Relaxed structures from a DFT study of these cases:
- an As vacancy with added 2 F near the interface of Al2O3 on As-terminated In0.5Ga0.5As(001)
- an As vacancy near the interface of Al2O3 on As-terminated In0.5Ga0.5As(001)

They can include metastable forms and reference structures, such as a clean host or a free molecule. Learned potentials proposed many of the starting structures, and made any amorphous part.

A periodic cell (Al58As55F2Ga24H4In24O81, charge +1), relaxed in HSE06:
248
Lattice="11.849 0 0 0 11.7451 0 -0.5169 -0.4714 31.2563" pbc="T T T"
As 0.919 0.753 0.245
As 7.953 2.077 0.231
As 4.177 4.762 0.236
As 8.128 7.778 0.279
As 10.711 4.932 0.428
H 5.283 5.797 0.375
As 0.723 6.59 0.513
As 9.611 9.728 0.646
As 3.472 9.382 0.661
In -0.006 2.818 1.551
In 5.816 8.778 1.551
Ga 2.679 11.527 1.603
Ga 8.546 0.049 1.749
In 5.752 2.998 1.691
Ga 2.665 5.796 1.916
Ga 9.037 6.007 1.88
In 11.722 8.691 1.89
As 4.138 1.373 3.02
As 10.116 1.455 3.097
As 7.422 4.473 3.114
As 4.229 7.267 3.194
As 7.27 10.234 3.21
As 1.444 4.188 3.292
As 1.426 10.207 3.314
As 10.177 7.362 3.523
In 5.692 -0.005 4.64
Ga 8.733 2.9 4.576
In 11.624 -0.035 4.662
Ga 2.882 2.81 4.674
In 5.763 5.796 4.69
Ga 2.847 8.72 4.681
In 11.76 5.72 4.773
Ga 8.686 8.836 4.767
As 1.443 1.396 6.13
As 7.353 1.444 6.082
As 4.208 4.298 6.165
As 10.062 4.314 6.162
As 1.486 7.269 6.17
As 7.319 7.315 6.166
As 4.167 10.24 6.153
As 10.075 10.277 6.201
Ga 2.798 -0.047 7.608
Ga 8.705 0.008 7.603
In 5.808 2.873 7.634
In 11.71 2.878 7.609
Ga 2.84 5.804 7.603
Ga 8.716 5.848 7.594
In 5.761 8.796 7.649
In 11.705 8.756 7.598
As 4.183 1.417 9.092
As 10.087 1.437 9.084
As 1.444 4.38 9.076
As 7.362 4.395 9.094
As 4.172 7.285 9.086
As 10.083 7.313 9.077
As 1.433 10.248 9.077
As 7.369 10.283 9.1
In -0.167 -0.034 10.538
Ga 2.831 2.927 10.52
Ga 8.747 2.935 10.525
In 11.669 5.833 10.53
Ga 2.809 8.778 10.51
In 5.788 -0.012 10.587
In 5.75 5.838 10.575
Ga 8.739 8.81 10.556
As 1.42 1.492 11.97
As 7.367 1.531 12.035
As 10.129 4.329 12.032
As 7.349 7.334 12.007
As 1.379 7.365 11.968
As 4.214 10.195 11.998
As 4.172 4.352 12.069
As 10.125 10.274 12.065
Ga 2.834 0.004 13.297
Ga 8.711 5.816 13.391
Ga 2.729 5.892 13.376
Ga 8.775 0.093 13.453
In -0.105 2.911 13.555
In 5.797 2.93 13.615
In -0.143 8.788 13.557
In 5.808 8.784 13.561
As 4.102 1.345 14.909
As 10.008 7.248 14.894
As 4.07 7.275 14.884
As 1.553 10.381 14.888
As 7.441 10.399 14.895
As 1.385 4.537 14.986
As 7.382 4.522 15.032
As 10.137 1.515 15.111
Ga 3.072 3.204 16.154
Ga 2.937 8.92 16.333
Ga 8.792 8.876 16.31
In 5.692 -0.092 16.424
In 11.521 11.402 16.356
Ga 8.709 3.059 16.534
In 5.618 5.902 16.485
In 11.528 5.887 16.534
As 0.81 8.056 17.513
As 6.656 8.076 17.531
H 8.48 0.406 17.744
As 4.801 3.756 17.698
As 7.366 1.44 17.799
F 1.861 2.953 17.86
As 4.773 9.663 17.897
As 10.7 9.531 17.951
As 10.043 4.508 18.255
F 1.739 0.121 18.526
H 1.123 7.805 18.971
Al 2.868 3.779 19.169
O 9.588 11.429 19.746
Al -0.123 3.625 19.848
O 1.388 4.603 19.778
O 6.89 5.866 19.802
O -0.003 1.825 19.857
Al 6.916 7.783 19.936
Al 1.554 0.879 20.011
Al 8.643 5.67 19.979
O 4.515 0.254 20.325
Al 7.436 1.703 20.262
O 2.756 2.274 20.258
O 6.943 9.543 20.251
O 8.793 7.438 20.39
Al 10.397 0.979 20.492
O 9.132 2.273 20.508
O 3.806 5.024 20.488
Al 8.324 10.612 20.547
O 6.008 2.704 20.699
Al 5.622 10.743 20.654
Al 4.409 1.867 20.765
Al 5.434 5.657 20.804
O 7.117 0.104 20.958
Al 2.174 5.715 21.011
O 5.423 7.433 21.053
O 1.127 -0.188 21.306
O 2.636 7.413 21.395
O 11.177 3.723 21.588
O 8.755 4.898 21.595
O 0.373 6.304 21.584
Al 9.844 8.176 21.677
O -0.306 8.806 21.836
O 9.146 9.809 21.886
Al 9.326 3.253 22.005
Al 4.127 8.231 22.011
O 4.723 9.952 22.033
O 10.5 0.7 22.274
O 6.22 5.059 22.35
Al 6.103 3.266 22.436
Al 1.086 7.753 22.365
Al 0.642 10.315 22.37
O 4.288 2.611 22.458
O 1.987 4.724 22.525
O 7.743 2.486 22.588
Al 0.178 4.914 22.61
Al 7.892 5.822 22.907
Al 2.717 3.241 22.971
O 9.243 7.099 22.983
O 1.933 9.31 23.011
Al 9.722 10.78 23.235
Al 11.407 1.814 23.323
O 1.242 2.401 23.375
Al 4.763 10.906 23.589
O 5.862 0.699 23.72
O 10.064 2.941 23.667
O 4.09 7.65 23.721
O 11.395 10.65 23.815
O 8.447 -0.039 23.999
Al 7.45 1.421 23.981
O 1.224 7.227 24.077
O 3.525 0.449 24.15
O 7.061 6.981 24.223
O 6.063 3.1 24.279
O 11.434 5.096 24.305
O 8.28 4.781 24.369
O 6.109 9.966 24.386
Al 4.628 1.856 24.482
O 9.02 9.375 24.523
Al 8.775 7.649 24.619
Al 2.562 8.495 24.556
O 3.245 3.251 24.7
Al 5.375 7.124 24.794
Al 9.933 4.241 24.886
O 3.742 9.898 24.859
O -0.071 1.323 25.003
Al 7.693 10.394 24.966
Al 6.65 4.561 25.098
Al 1.466 2.297 25.277
O 5.096 5.423 25.284
Al 0.792 6.035 25.314
Al -0.158 -0.365 25.395
Al 3.003 -0.372 25.694
O 7.877 1.617 25.777
Al 3.599 4.575 25.875
O 9.553 6.908 25.948
O 1.331 10.68 25.945
O 2.44 5.826 25.954
Al 5.303 9.785 26.003
O 2.446 1.229 26.309
O 4.936 1.903 26.283
O 0.948 3.599 26.282
O 5.318 8.028 26.324
O 2.2 8.367 26.313
O 9.838 3.397 26.431
O 10.293 -0.03 26.476
Al 9.508 1.605 26.581
O 7.093 10.199 26.601
O 6.799 4.031 26.747
Al 6.551 2.267 26.765
O 0.273 6.648 26.896
O 4.401 11.043 26.887
Al 10.565 7.481 27.241
O 11.124 9.184 27.264
Al 1.114 9.485 27.344
O 3.498 3.792 27.489
Al 2.111 6.918 27.48
Al 3.48 1.973 27.565
Al 1.079 3.597 28.015
Al 10.606 10.757 27.986
Al 5.185 7.552 28.059
O 3.81 6.459 28.243
O 9.361 1.873 28.348
Al 9.67 3.649 28.277
Al 7.673 9.957 28.264
O 6.891 1.95 28.421
Al 6.74 4.783 28.351
O 6.568 6.518 28.45
O 8.385 8.404 28.371
O 0.439 11.06 28.389
O 1.84 2.069 28.635
O 11.321 4.035 28.703
O 1.652 5.224 28.731
O 1.763 8.386 28.66
O 9.033 11.055 28.718
Al 4.737 11.156 28.653
O 8.446 4.846 28.762
O 10.317 6.694 28.834
O 4.684 9.092 28.79
O 4.445 1.273 28.917
Al 3.592 4.839 29.002
O 6.532 11.108 29.023
Al 8.422 6.807 29.106
Al 7.991 0.746 29.205
O 5.418 4.026 29.223
O 2.956 10.982 29.176
Al 1.53 0.396 29.354
Al -0.137 5.659 29.396
Al 3.039 9.224 29.586
Al 5.671 2.29 29.695
H 9.508 9.459 30.472

A periodic cell (Al58As55F2Ga24H4In24O81, net moment 1 μB), relaxed in HSE06:
248
Lattice="11.849 0 0 0 11.7451 0 -0.5169 -0.4714 31.2563" pbc="T T T"
As 0.906 0.746 0.23
As 7.933 2.068 0.222
As 4.156 4.742 0.221
As 8.107 7.761 0.268
As 10.675 4.898 0.412
H 5.261 5.774 0.375
As 0.686 6.558 0.498
As 9.587 9.712 0.641
As 3.448 9.366 0.651
In 11.812 2.796 1.55
In 5.787 8.757 1.552
Ga 2.651 11.506 1.6
Ga 8.519 0.031 1.743
In 5.724 2.975 1.686
Ga 2.635 5.769 1.902
Ga 9.009 5.981 1.869
In 11.693 8.661 1.883
As 4.107 1.35 3.015
As 10.085 1.434 3.093
As 7.389 4.453 3.107
As 4.195 7.241 3.185
As 7.241 10.216 3.203
As 1.414 4.168 3.285
As 1.393 10.184 3.306
As 10.145 7.337 3.515
In 5.658 -0.029 4.642
Ga 8.698 2.879 4.576
In 11.588 -0.061 4.661
Ga 2.846 2.786 4.674
In 5.726 5.771 4.688
Ga 2.812 8.694 4.678
In 11.727 5.696 4.775
Ga 8.654 8.811 4.764
As 1.401 1.373 6.124
As 7.317 1.423 6.078
As 4.128 10.215 6.148
As 4.171 4.273 6.16
As 10.027 4.29 6.158
As 1.451 7.246 6.168
As 7.281 7.294 6.159
As 10.039 10.252 6.198
Ga 2.751 -0.074 7.607
Ga 8.667 -0.016 7.607
In 5.766 2.845 7.64
In 11.669 2.853 7.618
Ga 2.801 5.776 7.609
Ga 8.678 5.826 7.594
In 11.668 8.732 7.605
In 5.723 8.771 7.653
As 4.129 1.392 9.081
As 10.049 1.409 9.085
As 1.402 4.356 9.08
As 7.32 4.374 9.086
As 4.133 7.259 9.084
As 10.043 7.289 9.073
As 1.395 10.221 9.082
As 7.326 10.263 9.098
Ga 2.778 2.891 10.534
Ga 8.699 2.911 10.527
In 11.631 5.818 10.545
Ga 2.767 8.742 10.527
In 11.643 -0.062 10.556
In 5.725 -0.04 10.585
In 5.71 5.812 10.582
Ga 8.706 8.794 10.56
As 1.381 1.456 11.989
As 7.296 1.509 12.011
As 10.089 4.303 12.023
As 7.309 7.316 11.999
As 1.328 7.353 11.99
As 4.169 10.163 12.004
As 4.123 4.329 12.065
As 10.077 10.251 12.071
Ga 2.763 -0.068 13.339
Ga 8.727 0.101 13.443
Ga 8.676 5.799 13.381
Ga 2.679 5.864 13.387
In -0.188 2.851 13.573
In 5.752 2.909 13.613
In -0.171 8.812 13.608
In 5.772 8.759 13.573
As 4.07 1.306 14.904
As 9.98 7.222 14.883
As 4.026 7.252 14.89
As 7.417 10.367 14.887
As 1.343 4.48 14.981
As 7.33 4.518 15.018
As 1.457 10.408 14.968
As 10.089 1.425 15.097
Ga 3.035 3.153 16.159
Ga 2.88 8.913 16.321
Ga 8.807 8.872 16.32
In 5.665 -0.132 16.419
Ga 8.698 3.016 16.437
In 5.58 5.892 16.495
In 11.502 5.859 16.523
In -0.158 -0.088 16.738
As 0.777 8.015 17.513
As 6.623 8.065 17.527
H 8.462 0.391 17.708
As 4.773 3.726 17.696
As 7.35 1.429 17.754
F 1.852 2.906 17.925
As 4.733 9.64 17.909
As 10.667 9.475 17.96
As 10.026 4.461 18.236
F 1.948 0.062 18.697
H 1.107 7.721 18.96
Al 2.867 3.77 19.189
O 9.579 11.422 19.732
Al -0.116 3.607 19.825
O 1.388 4.604 19.781
O 6.891 5.839 19.797
O 0.024 1.802 19.888
Al 6.914 7.763 19.922
Al 8.647 5.647 19.961
Al 1.594 0.885 20.105
Al 7.441 1.682 20.2
O 6.938 9.522 20.245
O 4.505 0.264 20.359
O 2.76 2.312 20.36
O 8.78 7.413 20.395
Al 10.396 0.965 20.473
O 9.13 2.256 20.5
O 3.811 5.019 20.5
Al 8.317 10.594 20.522
Al 5.607 10.727 20.614
O 6.039 2.702 20.699
Al 4.437 1.88 20.775
Al 5.443 5.642 20.805
O 7.11 0.092 20.917
Al 2.174 5.717 21.007
O 5.43 7.413 21.058
O 1.138 -0.153 21.41
O 2.635 7.412 21.397
O 11.182 3.71 21.572
O 8.766 4.88 21.585
O 0.372 6.299 21.587
Al 9.842 8.171 21.659
O -0.307 8.803 21.846
O 9.14 9.804 21.874
Al 9.336 3.235 21.993
Al 4.135 8.22 22.001
O 4.721 9.94 22.018
O 10.487 0.675 22.263
Al 6.14 3.258 22.438
O 6.238 5.05 22.356
Al 1.084 7.745 22.368
Al 0.639 10.303 22.399
O 4.331 2.609 22.478
O 1.995 4.725 22.522
O 7.768 2.482 22.61
Al 0.184 4.897 22.597
Al 2.73 3.23 22.922
Al 7.912 5.809 22.891
O 9.246 7.093 22.976
O 1.93 9.297 23.023
Al 9.722 10.792 23.208
Al 11.428 1.789 23.291
O 1.252 2.402 23.345
Al 4.768 10.902 23.568
O 5.873 0.69 23.724
O 10.089 2.919 23.653
O 4.094 7.644 23.717
O 11.38 10.635 23.827
O 8.452 -0.049 24.002
Al 7.46 1.413 23.987
O 3.533 0.447 24.135
O 1.229 7.215 24.08
O 7.066 6.95 24.236
O 6.083 3.097 24.287
O 11.439 5.084 24.295
O 8.303 4.771 24.358
O 6.107 9.951 24.37
Al 4.636 1.859 24.458
O 9.014 9.358 24.518
Al 8.779 7.636 24.612
Al 2.568 8.484 24.551
O 3.239 3.246 24.676
Al 5.377 7.117 24.788
O 3.743 9.896 24.849
Al 9.948 4.214 24.869
O -0.043 1.311 24.973
Al 7.691 10.379 24.951
Al 6.664 4.577 25.081
Al 1.482 2.301 25.244
O 5.095 5.417 25.276
Al 0.797 6.015 25.306
Al -0.154 -0.365 25.39
Al 3.006 -0.372 25.676
O 7.882 1.611 25.781
Al 3.6 4.565 25.854
O 2.447 5.822 25.95
O 9.554 6.906 25.948
O 1.335 10.678 25.941
Al 5.299 9.783 25.987
O 2.447 1.229 26.292
O 4.933 1.907 26.268
O 0.953 3.598 26.26
O 5.315 8.026 26.317
O 2.207 8.365 26.31
O 9.847 3.388 26.426
O 10.309 -0.016 26.479
Al 9.505 1.603 26.586
O 7.088 10.197 26.588
Al 6.549 2.278 26.745
O 6.806 4.04 26.733
O 0.277 6.64 26.89
O 4.399 11.042 26.876
Al 10.572 7.479 27.229
O 11.127 9.183 27.257
Al 1.118 9.483 27.336
Al 3.481 1.97 27.546
O 3.495 3.789 27.475
Al 2.117 6.915 27.47
Al 1.084 3.595 27.994
Al 10.609 10.757 27.982
Al 5.185 7.554 28.05
O 3.813 6.459 28.24
Al 9.672 3.651 28.272
Al 6.741 4.785 28.337
Al 7.669 9.962 28.25
O 9.357 1.878 28.352
O 6.886 1.957 28.405
O 6.568 6.519 28.437
O 8.378 8.409 28.372
O 0.442 11.054 28.385
O 1.837 2.066 28.62
Al 4.735 11.156 28.64
O 11.326 4.039 28.686
O 8.447 4.85 28.749
O 1.656 5.224 28.715
O 1.762 8.383 28.652
O 9.03 11.06 28.703
O 10.318 6.698 28.823
O 4.683 9.092 28.785
O 4.441 1.274 28.903
Al 3.595 4.835 28.988
O 6.529 11.112 29.01
Al 8.421 6.808 29.095
Al 7.984 0.75 29.194
O 5.416 4.031 29.21
O 2.957 10.981 29.172
Al 1.53 0.396 29.346
Al -0.127 5.664 29.369
Al 3.038 9.222 29.581
Al 5.666 2.292 29.681
H 9.484 9.447 30.467

A periodic cell (Al58As55F2Ga24H4In24O81, net moment 1 μB), relaxed in HSE06:
248
Lattice="11.849 0 0 0 11.7451 0 -0.5169 -0.4714 31.2563" pbc="T T T"
As 0.903 0.744 0.231
As 7.936 2.079 0.225
As 4.154 4.736 0.218
As 8.102 7.753 0.266
As 10.657 4.88 0.402
H 5.257 5.769 0.387
As 0.669 6.538 0.489
As 9.578 9.705 0.641
As 3.445 9.363 0.657
In 11.8 2.788 1.548
In 5.784 8.748 1.548
Ga 2.645 11.502 1.601
Ga 8.511 0.026 1.737
In 5.718 2.967 1.677
Ga 2.622 5.758 1.892
Ga 9.001 5.968 1.864
In 11.687 8.646 1.872
As 4.102 1.343 3.01
As 10.075 1.423 3.091
As 7.378 4.443 3.105
As 4.184 7.229 3.177
As 7.234 10.209 3.199
As 1.404 4.158 3.28
As 1.381 10.171 3.298
As 10.137 7.326 3.508
In 5.647 -0.042 4.634
Ga 8.685 2.867 4.569
Ga 2.836 2.773 4.664
In 5.711 5.757 4.681
Ga 2.8 8.68 4.668
In 11.575 11.666 4.653
In 11.715 5.684 4.766
Ga 8.643 8.798 4.755
As 1.391 1.356 6.112
As 7.305 1.408 6.072
As 7.269 7.279 6.148
As 4.117 10.2 6.138
As 4.157 4.256 6.154
As 10.016 4.277 6.15
As 1.439 7.23 6.159
As 10.027 10.236 6.192
Ga 2.737 -0.094 7.596
Ga 8.652 -0.034 7.597
In 5.751 2.827 7.63
In 11.659 2.835 7.603
Ga 2.784 5.757 7.597
Ga 8.664 5.81 7.583
In 11.653 8.711 7.595
In 5.711 8.754 7.64
As 4.115 1.37 9.071
As 10.038 1.391 9.069
As 1.384 4.339 9.072
As 7.305 4.356 9.073
As 4.12 7.238 9.067
As 10.027 7.27 9.066
As 1.381 10.199 9.07
As 7.313 10.242 9.089
In 11.623 -0.088 10.538
Ga 2.761 2.869 10.516
Ga 8.687 2.89 10.506
In 11.607 5.793 10.538
Ga 2.75 8.711 10.507
In 5.707 -0.067 10.572
In 5.696 5.795 10.566
Ga 8.689 8.773 10.553
As 1.359 1.435 11.968
As 7.297 1.476 11.987
As 4.109 4.307 12.046
As 10.054 4.283 12.017
As 1.31 7.327 11.976
As 7.289 7.295 11.993
As 4.154 10.124 11.985
As 10.061 10.229 12.062
Ga 2.735 -0.108 13.294
Ga 8.713 0.073 13.446
Ga 2.662 5.836 13.366
Ga 8.646 5.78 13.387
In 11.621 2.813 13.548
In 5.772 2.901 13.566
In 5.751 8.729 13.572
In -0.188 8.79 13.595
As 4.103 1.249 14.822
As 4.001 7.215 14.882
As 9.968 7.198 14.873
As 7.397 10.338 14.885
As 1.441 10.389 14.947
As 1.297 4.447 14.952
As 7.301 4.492 15.034
As 10.063 1.406 15.101
Ga 3.06 3.11 15.965
Ga 8.785 8.839 16.312
Ga 2.858 8.89 16.3
In 5.656 -0.156 16.426
Ga 8.694 3.011 16.459
In 5.524 5.84 16.509
In 11.474 5.834 16.531
In -0.169 -0.107 16.727
As 0.761 7.995 17.497
As 6.58 8.03 17.526
H 8.436 0.393 17.722
As 4.598 3.659 17.69
As 7.321 1.424 17.764
As 10.651 9.456 17.946
As 4.693 9.616 17.896
As 10.022 4.431 18.239
F 1.378 3.06 18.281
F 1.986 0.112 18.717
H 1.093 7.708 18.944
Al 2.784 3.839 19.253
Al 0.021 3.544 19.69
O 9.558 11.401 19.723
O 6.892 5.85 19.805
O 0.006 1.732 19.931
O 1.387 4.752 19.873
Al 6.911 7.777 19.928
Al 8.654 5.66 19.956
Al 1.594 0.885 20.145
Al 7.427 1.688 20.217
O 6.913 9.542 20.228
O 4.508 0.299 20.349
O 2.734 2.354 20.411
O 8.782 7.43 20.393
Al 10.369 0.945 20.474
O 9.117 2.241 20.484
O 3.829 5.049 20.532
Al 8.301 10.593 20.536
Al 5.6 10.759 20.635
O 6.037 2.73 20.695
Al 4.429 1.917 20.772
Al 5.459 5.662 20.835
O 7.104 0.101 20.944
Al 2.198 5.782 21.077
O 5.443 7.433 21.086
O 2.639 7.467 21.441
O 1.196 -0.142 21.47
O 11.214 3.698 21.5
O 8.79 4.893 21.575
O 0.359 6.348 21.658
Al 9.85 8.181 21.668
Al 9.377 3.247 21.949
O -0.31 8.84 21.872
O 9.121 9.803 21.886
Al 4.15 8.247 22.032
O 4.723 9.97 22.032
O 10.49 0.643 22.26
Al 6.158 3.27 22.442
O 6.263 5.063 22.369
Al 1.072 7.777 22.427
Al 0.644 10.325 22.439
O 4.348 2.627 22.484
O 7.785 2.495 22.596
O 2.006 4.757 22.559
Al 0.18 4.88 22.561
Al 2.739 3.247 22.911
Al 7.94 5.805 22.895
O 9.239 7.108 22.982
O 1.924 9.321 23.074
Al 9.725 10.793 23.215
Al 11.451 1.777 23.261
O 1.267 2.413 23.332
O 10.119 2.92 23.612
Al 4.776 10.925 23.586
O 5.885 0.71 23.729
O 4.108 7.665 23.741
O 11.375 10.642 23.856
O 8.459 -0.038 24.008
Al 7.477 1.431 23.981
O 3.545 0.466 24.147
O 1.236 7.242 24.131
O 6.104 3.116 24.291
O -0.396 5.078 24.282
O 7.074 6.926 24.274
O 8.333 4.767 24.353
O 6.113 9.966 24.38
Al 4.647 1.882 24.458
O 9.01 9.365 24.528
Al 8.78 7.643 24.625
Al 2.574 8.501 24.585
O 3.246 3.259 24.674
Al 9.974 4.196 24.847
Al 5.383 7.125 24.812
O 3.754 9.916 24.867
O -0.026 1.323 24.958
Al 7.696 10.395 24.96
Al 6.684 4.61 25.074
Al 1.494 2.32 25.232
O 5.099 5.424 25.285
Al 0.809 5.996 25.313
Al -0.142 -0.345 25.404
Al 3.012 -0.352 25.687
O 7.892 1.625 25.78
Al 3.607 4.573 25.856
O 2.464 5.838 25.963
O 9.561 6.926 25.962
Al 5.305 9.802 26
O 1.345 10.694 25.957
O 0.968 3.625 26.25
O 2.45 1.25 26.294
O 4.94 1.93 26.271
O 5.325 8.045 26.333
O 2.232 8.389 26.344
O 9.868 3.389 26.414
O 10.325 0.004 26.491
Al 9.51 1.613 26.591
O 7.092 10.22 26.599
Al 6.559 2.302 26.737
O 6.824 4.062 26.728
O 0.291 6.64 26.901
O 4.406 11.064 26.889
Al 10.592 7.492 27.228
O 11.137 9.197 27.267
Al 1.128 9.501 27.355
Al 3.489 1.984 27.547
O 3.497 3.801 27.481
Al 2.13 6.929 27.479
Al 1.099 3.611 27.987
Al 10.615 10.77 27.991
Al 5.195 7.572 28.065
Al 9.684 3.67 28.262
Al 6.753 4.801 28.332
O 3.824 6.476 28.256
Al 7.671 9.984 28.26
O 9.361 1.899 28.354
O 6.89 1.975 28.399
O 6.579 6.533 28.439
O 8.371 8.432 28.392
O 0.448 11.067 28.397
O 1.839 2.08 28.622
O 11.337 4.06 28.674
O 8.46 4.868 28.74
O 1.67 5.238 28.718
O 1.76 8.392 28.674
O 9.035 11.08 28.708
Al 4.739 11.173 28.652
O 10.326 6.72 28.825
O 4.689 9.109 28.799
O 4.444 1.291 28.909
Al 3.607 4.848 28.991
O 6.533 11.134 29.021
Al 8.428 6.824 29.09
Al 7.989 0.772 29.193
O 5.426 4.05 29.209
O 2.962 10.995 29.185
Al -0.111 5.687 29.347
Al 1.535 0.412 29.352
Al 3.042 9.234 29.591
Al 5.673 2.31 29.677
H 9.469 9.444 30.467

A periodic cell (Al58As55F2Ga24H4In24O81, charge -1), relaxed in HSE06:
248
Lattice="11.849 0 0 0 11.7451 0 -0.5169 -0.4714 31.2563" pbc="T T T"
As 0.923 0.748 0.244
As 7.93 2.11 0.196
As 4.157 4.732 0.189
As 8.125 7.761 0.271
As 10.672 4.874 0.392
H 5.256 5.77 0.356
As 0.681 6.533 0.475
As 9.605 9.715 0.633
As 3.468 9.361 0.65
In 5.808 8.748 1.543
In 11.821 2.793 1.551
Ga 2.671 11.497 1.601
Ga 8.531 0.039 1.716
In 5.733 2.968 1.654
Ga 2.639 5.75 1.878
Ga 9.023 5.961 1.86
In 11.711 8.639 1.865
As 4.134 1.334 3.004
As 10.097 1.42 3.086
As 7.397 4.434 3.098
As 4.211 7.215 3.166
As 7.267 10.207 3.189
As 1.433 4.15 3.281
As 1.41 10.157 3.295
As 10.165 7.316 3.503
In 5.681 -0.053 4.633
Ga 8.708 2.858 4.567
In 11.607 11.656 4.646
Ga 2.865 2.753 4.661
In 5.737 5.744 4.68
Ga 2.831 8.662 4.664
In 11.743 5.676 4.767
Ga 8.674 8.787 4.752
As 1.434 1.328 6.116
As 7.344 1.389 6.072
As 4.194 4.226 6.148
As 10.05 4.256 6.147
As 7.306 7.257 6.146
As 4.157 10.175 6.132
As 1.477 7.21 6.16
As 10.072 10.217 6.184
Ga 8.705 -0.054 7.595
In 5.785 2.797 7.636
In 11.696 2.811 7.602
Ga 2.819 5.72 7.595
Ga 8.699 5.784 7.591
In 5.747 8.727 7.643
In 11.696 8.694 7.6
Ga 2.786 11.615 7.609
As 4.173 1.323 9.087
As 10.088 1.365 9.075
As 1.427 4.3 9.073
As 7.343 4.322 9.077
As 4.167 7.187 9.055
As 10.077 7.241 9.064
As 1.434 10.158 9.086
As 7.375 10.207 9.069
Ga 2.8 2.818 10.526
Ga 8.729 2.86 10.518
In 11.655 5.764 10.546
Ga 2.802 8.64 10.516
In -0.155 -0.099 10.552
In 5.802 -0.106 10.582
In 5.725 5.747 10.583
Ga 8.739 8.741 10.554
As 4.266 10.031 11.941
As 1.421 1.403 11.999
As 7.371 1.442 12.02
As 10.075 4.28 12.019
As 1.385 7.238 12.006
As 7.337 7.251 11.986
As 10.119 10.201 12.046
As 4.145 4.249 12.052
Ga 2.892 -0.173 13.232
Ga 8.665 5.763 13.431
Ga 8.8 0.034 13.476
Ga 2.682 5.699 13.457
In 5.787 2.848 13.592
In -0.181 2.863 13.554
In 5.805 8.633 13.606
In -0.147 8.726 13.556
As 4.154 1.198 14.799
As 1.59 10.261 14.797
As 4.084 7.069 14.921
As 10.017 7.189 14.89
As 7.461 10.284 14.869
As 10.173 1.383 15.101
As 1.383 4.305 15.079
As 7.32 4.427 15.062
Ga 2.463 2.293 16.287
Ga 2.94 8.797 16.256
Ga 8.968 8.939 16.303
In 5.688 -0.222 16.367
Ga 8.761 2.965 16.449
In 0.414 0.212 16.469
In 11.553 5.814 16.503
In 5.474 5.597 16.634
As 0.824 8.046 17.432
As 6.618 7.943 17.479
H 8.467 0.362 17.704
As 7.344 1.381 17.716
As 4.356 3.291 17.74
As 10.92 9.759 17.794
As 4.742 9.555 17.852
As 10.027 4.449 18.205
F 1.277 2.98 18.545
H 1.166 7.809 18.887
Al 2.748 3.92 19.343
F 1.849 -0.164 19.416
Al -0.032 3.585 19.732
O 9.485 11.341 19.672
O 6.873 5.863 19.803
O 1.349 4.861 19.864
Al 8.64 5.666 19.92
Al 6.877 7.793 19.895
O -0.089 1.715 20.103
Al 7.406 1.698 20.159
O 6.834 9.56 20.203
O 4.497 0.417 20.319
O 8.775 7.441 20.368
Al 10.249 0.881 20.466
Al 1.484 0.998 20.537
O 9.089 2.229 20.468
O 3.812 5.121 20.488
Al 8.227 10.581 20.529
Al 4.457 2.069 20.634
Al 5.54 10.828 20.593
O 6.106 2.811 20.668
O 2.623 2.462 20.755
Al 5.455 5.68 20.845
O 7.065 0.125 20.921
Al 2.162 5.885 21.076
O 5.428 7.451 21.098
O 11.185 3.805 21.442
O 2.601 7.571 21.428
O 8.787 4.861 21.514
O 0.365 6.352 21.739
Al 9.78 8.188 21.683
Al 9.411 3.226 21.938
O 11.472 8.894 21.888
O 9.008 9.778 21.895
Al 4.138 8.296 22.014
O 4.668 10.037 22.001
O 0.977 0.256 22.077
O 10.324 0.497 22.234
Al 6.198 3.28 22.443
O 6.283 5.083 22.37
Al 1.024 7.831 22.433
O 4.429 2.685 22.45
O 2.125 4.856 22.538
O 7.813 2.498 22.623
Al 0.283 4.793 22.595
Al 0.506 10.377 22.591
Al 2.743 3.245 22.698
Al 7.985 5.725 22.848
O 9.133 7.114 22.986
Al -0.242 1.555 23.07
O 1.851 9.404 23.076
O 1.143 2.713 23.246
Al 9.609 10.779 23.223
O 10.233 2.798 23.533
Al 4.741 10.985 23.569
O 5.864 0.747 23.745
O 4.068 7.721 23.73
Al 7.463 1.449 24.002
O 11.213 10.56 23.964
O 8.387 -0.057 24.071
O 3.511 0.528 24.111
O 1.184 7.338 24.152
O 6.131 3.175 24.308
O 8.415 4.717 24.292
O -0.387 5.085 24.276
Al 4.626 1.957 24.411
O 7.012 6.739 24.435
O 6.037 9.975 24.368
O 8.872 9.304 24.532
O 3.198 3.253 24.59
Al 2.527 8.569 24.586
Al 8.701 7.584 24.665
O 0.169 1.207 24.774
Al 10.042 4.077 24.76
Al 5.281 7.104 24.832
O 3.695 9.976 24.848
Al 6.697 4.758 25.017
Al 7.61 10.373 24.973
Al 1.507 2.376 25.131
O 5.002 5.412 25.266
Al 0.755 6.062 25.301
Al -0.153 -0.339 25.418
Al 2.971 -0.285 25.661
O 7.867 1.661 25.791
Al 3.523 4.563 25.793
O 2.402 5.853 25.947
O 9.518 6.961 26.015
Al 5.224 9.822 25.988
O 1.333 10.702 25.97
O 4.904 2.004 26.242
O 0.934 3.605 26.222
O 2.422 1.3 26.274
O 5.25 8.064 26.322
O 9.881 3.38 26.381
O 2.232 8.415 26.354
O 10.368 0.117 26.509
Al 9.457 1.649 26.613
O 7.009 10.211 26.608
Al 6.526 2.417 26.669
O 6.836 4.171 26.679
O 0.262 6.696 26.907
O 4.359 11.109 26.875
Al 10.566 7.55 27.245
O 11.113 9.256 27.265
Al 1.117 9.528 27.364
Al 3.465 2.017 27.513
O 3.434 3.83 27.452
Al 2.11 6.951 27.467
Al 1.085 3.627 27.951
Al 10.605 10.833 27.993
Al 5.166 7.608 28.056
Al 9.669 3.723 28.224
O 6.85 2.048 28.342
Al 6.742 4.865 28.293
O 3.799 6.511 28.251
Al 7.636 10.025 28.256
O 9.318 1.962 28.367
O 6.565 6.595 28.434
O 8.366 8.489 28.421
O 0.438 11.098 28.415
O 1.815 2.106 28.622
O 11.321 4.102 28.64
Al 4.714 11.225 28.631
O 8.448 4.921 28.722
O 1.651 5.269 28.696
O 1.744 8.424 28.682
O 8.999 11.143 28.658
O 10.319 6.769 28.843
O 4.678 9.15 28.785
O 4.417 1.337 28.887
Al 3.584 4.874 28.953
O 6.507 11.195 29.008
Al 7.941 0.835 29.149
Al 8.419 6.867 29.087
O 5.402 4.108 29.155
O 2.955 11.029 29.199
Al -0.114 5.72 29.32
Al 1.53 0.447 29.354
Al 5.648 2.369 29.629
Al 3.037 9.265 29.587
H 9.496 9.443 30.456
